Q: What does transition-state theory on rev-vdW-DF2//r2SCAN+rVV10 give for WF6 adsorbed on a full inhibitor layer of acetic acid (bound by AcOH + OH* → C2H3O2* + H2O; 3.4 per nm²), less one molecule per cell, on amorphous SiO2 with 4.1 OH/nm² (1.45 nm² cell, gas at 10 Pa) (remark: not checked against measurements; one patch of a glass that a learned potential made; the slab has a lower form; with estimated vibrations)?
A: The common logarithm of the fraction of sites occupied by the intact molecule at equilibrium at 400 °C, disregarding reactions is -10.7.